crystal; symmetry; functional; result; experiment
La2GaN3; C2/c; r2SCAN+rVV10; "theoretical density 6.99 g/cc; energy relative to competing phases -33 meV per atom; energy of cohesion 5.65 eV per atom"; La2GaN3 (phase not stated): density = 6.97 g/cm³ (167 K, calculated from X-ray cell)
antiperovskite CuMn3N; -; r2SCAN+DMFT at 600 K with a fixed double counting, paramagnetic, with an assumed rate for phonons; "DMFT-calculated specific electrical resistance at 600 K 224 μΩ cm; thermopower at 600 K from DMFT -1.1 uV/K"; -
rhombohedral MnK4Br6; R-3c, rhombohedral; r²SCAN; net spin moment 0.00 μB/atom; -
orthorhombic Ni2Hf2Si3; Cmcm, orthorhombic; r²SCAN; "G 102 GPa; modulus of elasticity 257 GPa"; -